Calculated properties

Within rev-vdW-DF2, the band of the symmetric C-H stretch of CH3 bonded to C (2 modes per cell) at the reacting site after the step O-H* + Ru(EtCp)(dmpd) → O-Ru(dmpd)* + EtCpH (dmpd = 2,4-dimethylpentadienyl) on α-cristobalite SiO2(101) surface with 4.9 single silanol groups per nm² (1.6 nm² cell) (remark: the product may have lower forms) is found to have a mean bond distance of the stretching bonds of 1.103 Å.